DFT (r2SCAN) predicts that SrCaPdGa in Amm2 has an EFG tensor eigenvalue Vzz for Ga of 5.64 ×10²¹ V/m², a ηQ(Ga) of 0.34, a magnitude of e²qQ/h at the Ga site of 23.3 MHz and a maximum gallium nuclear quadrupole resonance (NQR) frequency of 11.9 MHz.

DFT (r2SCAN) predicts that Sc3NiRu2Ga3 in P-62m, hexagonal has an EFG tensor eigenvalue Vzz for Ga of 3.22 ×10²¹ V/m², a ηQ(Ga) of 0.01, a magnitude of e²qQ/h at the Ga site of 13.3 MHz and a maximum gallium nuclear quadrupole resonance (NQR) frequency of 6.66 MHz.

DFT (r2SCAN) gives MgNiBi in P4/nmm, tetragonal an EFG tensor eigenvalue Vzz for Mg of 0.31 ×10²¹ V/m², a ηQ(Mg) of 0.00, a magnitude of e²qQ/h at the Mg site of 1.47 MHz, a maximum magnesium nuclear quadrupole resonance (NQR) frequency of 0.442 MHz, an EFG tensor eigenvalue Vzz for Ni of 1.07 ×10²¹ V/m² and a ηQ(Ni) of 0.00.

r2SCAN+rVV10 gives PaHBr6 in P-1, triclinic an EFG tensor eigenvalue Vzz for Pa of 26.0 ×10²¹ V/m², a ηQ(Pa) of 0.12, an EFG tensor eigenvalue Vzz for H of 0.47 ×10²¹ V/m², a ηQ(H) of 0.20, a magnitude of e²qQ/h at the H site of 0.033 MHz and a maximum hydrogen nuclear quadrupole resonance (NQR) frequency of 0.026 MHz.

DFT (r2SCAN) predicts that CrMnAs in P4/nmm has an EFG tensor eigenvalue Vzz for Cr of -1.81 ×10²¹ V/m², a ηQ(Cr) of 0.83, a magnitude of e²qQ/h at the Cr site of 6.58 MHz, a maximum chromium nuclear quadrupole resonance (NQR) frequency of 3.64 MHz, an EFG tensor eigenvalue Vzz for Mn of -3.51 ×10²¹ V/m² and a ηQ(Mn) of 0.34.

DFT (r2SCAN) gives In2HfF11 in Ibam, orthorhombic an EFG tensor eigenvalue Vzz for In of -6.22 ×10²¹ V/m², a ηQ(In) of 0.68, a magnitude of e²qQ/h at the In site of 116 MHz, a maximum indium nuclear quadrupole resonance (NQR) frequency of 18.6 MHz, an EFG tensor eigenvalue Vzz for Hf of 16.7 ×10²¹ V/m² and a ηQ(Hf) of 0.58.

DFT (r2SCAN) predicts that Sr2B5O9(OH) in P21/c has an EFG tensor eigenvalue Vzz for H of 4.46 ×10²¹ V/m², a ηQ(H) of 0.05, a magnitude of e²qQ/h at the H site of 0.308 MHz and a maximum hydrogen nuclear quadrupole resonance (NQR) frequency of 0.235 MHz.

DFT (r2SCAN) predicts that Np2Co2In in P4/mbm, tetragonal has an EFG tensor eigenvalue Vzz for Co of 5.28 ×10²¹ V/m², a ηQ(Co) of 0.46, a magnitude of e²qQ/h at the Co site of 53.6 MHz, a maximum cobalt nuclear quadrupole resonance (NQR) frequency of 11.2 MHz, an EFG tensor eigenvalue Vzz for In of 8.16 ×10²¹ V/m² and a ηQ(In) of 0.00.

DFT (r2SCAN) predicts that Sr3Ni2In3 in Cmcm has an EFG tensor eigenvalue Vzz for Ni of -0.71 ×10²¹ V/m², a ηQ(Ni) of 0.77, a magnitude of e²qQ/h at the Ni site of 2.79 MHz and a maximum nickel nuclear quadrupole resonance (NQR) frequency of 1.53 MHz.

r2SCAN+U gives Mg30FeVO32 in P4/mmm, tetragonal an EFG tensor eigenvalue Vzz for Fe of 18.5 ×10²¹ V/m², a ηQ(Fe) of 0.00, an EFG tensor eigenvalue Vzz for V of 0.193 ×10²¹ V/m², a ηQ(V) of 0.00, a magnitude of e²qQ/h at the V site of 0.242 MHz and a maximum vanadium nuclear quadrupole resonance (NQR) frequency of 0.052 MHz.

r2SCAN+U gives Ag2NiRhF8 in P2/m an EFG tensor eigenvalue Vzz for Ag of -5.65 ×10²¹ V/m², a ηQ(Ag) of 0.98, an EFG tensor eigenvalue Vzz for Ni of -6.50 ×10²¹ V/m², a ηQ(Ni) of 0.06, a magnitude of e²qQ/h at the Ni site of 25.5 MHz and a maximum nickel nuclear quadrupole resonance (NQR) frequency of 12.7 MHz.

DFT (r2SCAN) predicts that Y2Pd3Ga5 in Ibam, orthorhombic has an EFG tensor eigenvalue Vzz for Y of 3.41 ×10²¹ V/m² and a ηQ(Y) of 0.17.

DFT (r2SCAN) predicts that Y3Ni2PdAl3 in P-62m, hexagonal has an EFG tensor eigenvalue Vzz for Y of -2.34 ×10²¹ V/m², a ηQ(Y) of 0.75, an EFG tensor eigenvalue Vzz for Ni of 7.24 ×10²¹ V/m², a ηQ(Ni) of 0.00, a magnitude of e²qQ/h at the Ni site of 28.4 MHz and a maximum nickel nuclear quadrupole resonance (NQR) frequency of 14.2 MHz.

DFT (r2SCAN) gives ordered GeTe0.5Se0.5 in R-3m, rhombohedral an EFG tensor eigenvalue Vzz for Se of -3.84 ×10²¹ V/m² and a ηQ(Se) of 0.00.

DFT (r2SCAN) gives K3TmSb2O6 in P-3m1, trigonal an EFG tensor eigenvalue Vzz for Sb of -31.7 ×10²¹ V/m², a ηQ(Sb) of 0.00, a magnitude of e²qQ/h at the Sb site of 417 MHz, a maximum antimony nuclear quadrupole resonance (NQR) frequency of 125 MHz, an EFG tensor eigenvalue Vzz for O of 7.65 ×10²¹ V/m² and a ηQ(O) of 0.16.

DFT (r2SCAN) predicts that SrY2MnN4 in Cmcm, orthorhombic has an EFG tensor eigenvalue Vzz for Mn of 3.95 ×10²¹ V/m², a ηQ(Mn) of 0.22, a magnitude of e²qQ/h at the Mn site of 31.5 MHz and a maximum manganese nuclear quadrupole resonance (NQR) frequency of 9.36 MHz.

r2SCAN+rVV10 gives Fr2NaInBi2 in Ibam, orthorhombic an EFG tensor eigenvalue Vzz for In of 2.08 ×10²¹ V/m², a ηQ(In) of 0.04, a magnitude of e²qQ/h at the In site of 38.8 MHz, a maximum indium nuclear quadrupole resonance (NQR) frequency of 6.47 MHz, an EFG tensor eigenvalue Vzz for Bi of -50.1 ×10²¹ V/m² and a ηQ(Bi) of 0.00.

DFT (r2SCAN) predicts that BaHf15O31 in P1, triclinic has an EFG tensor eigenvalue Vzz for Ba of 32.1 ×10²¹ V/m², a ηQ(Ba) of 0.77, a magnitude of e²qQ/h at the Ba site of 183 MHz and a maximum barium nuclear quadrupole resonance (NQR) frequency of 100 MHz.

DFT (r2SCAN) predicts that RhPd4Ag in Fddd has an EFG tensor eigenvalue Vzz for Rh of -2.72 ×10²¹ V/m², a ηQ(Rh) of 0.99, an EFG tensor eigenvalue Vzz for Ag of 0.44 ×10²¹ V/m² and a ηQ(Ag) of 0.80.

r2SCAN+rVV10 gives TlHg2InCl4 in P1, triclinic an EFG tensor eigenvalue Vzz for Tl of -12.4 ×10²¹ V/m², a ηQ(Tl) of 0.62, an EFG tensor eigenvalue Vzz for In of 5.61 ×10²¹ V/m², a ηQ(In) of 0.65, a magnitude of e²qQ/h at the In site of 105 MHz and a maximum indium nuclear quadrupole resonance (NQR) frequency of 16.8 MHz.

DFT (r2SCAN) predicts that La5In2Sn2 in Cmce, orthorhombic has an EFG tensor eigenvalue Vzz for In of 11.0 ×10²¹ V/m², a ηQ(In) of 0.20, a magnitude of e²qQ/h at the In site of 204 MHz, a maximum indium nuclear quadrupole resonance (NQR) frequency of 34.0 MHz, an EFG tensor eigenvalue Vzz for Sn of 15.3 ×10²¹ V/m² and a ηQ(Sn) of 0.17.

DFT (r2SCAN) gives VGaAsO in P4/nmm an EFG tensor eigenvalue Vzz for V of 4.88 ×10²¹ V/m², a ηQ(V) of 0.14, a magnitude of e²qQ/h at the V site of 6.14 MHz, a maximum vanadium nuclear quadrupole resonance (NQR) frequency of 1.31 MHz, an EFG tensor eigenvalue Vzz for Ga of -2.14 ×10²¹ V/m² and a ηQ(Ga) of 0.09.

DFT (r2SCAN) predicts that Mg2RhIn3 in P6_3/mmc, hexagonal has an EFG tensor eigenvalue Vzz for Mg of -0.02 ×10²¹ V/m², an EFG tensor eigenvalue Vzz for In of -10.8 ×10²¹ V/m², a ηQ(In) of 0.86, a magnitude of e²qQ/h at the In site of 202 MHz and a maximum indium nuclear quadrupole resonance (NQR) frequency of 31.5 MHz.

DFT (r2SCAN) predicts that YCo4Sn12 in Im-3, cubic has an EFG tensor eigenvalue Vzz for Y of 0.08 ×10²¹ V/m², a ηQ(Y) of 0.47, an EFG tensor eigenvalue Vzz for Co of 5.81 ×10²¹ V/m², a ηQ(Co) of 0.35, a magnitude of e²qQ/h at the Co site of 59.0 MHz and a maximum cobalt nuclear quadrupole resonance (NQR) frequency of 12.5 MHz.